DFT results

MgBaSi (Pnma) was studied in r2SCAN, harmonic, where its mean force constant of Ba (r2SCAN) equals 62 N/m.